Formula, Theory, Remark, Transition-state energy relative to the separately adsorbed reactants [eV]
CHICO* + O* → CICO* + OH* on Ru(0001), r²SCAN+rVV10//rev-vdW-DF2, the same calculation in rev-vdW-DF2 missed its lab check; further bonds break past the saddle; the top lies below the separated reactants or products, 2.00